gallium arsenide (GaAs), complex formed by substitutional boron on the gallium site and a missing gallium atom, charge 0, spin 3/2, about Cs symmetry, nucleus: As with 4 Ga at 2.45 to 2.47 Å, 8.35 Å from the atom with the most spin; r2SCAN on HSE06 geometries (remark: the ground state is unsure; rough, as it's sensitive to the k-mesh); quadrupole coupling eQVzz/h of ⁷⁵As 17.1 MHz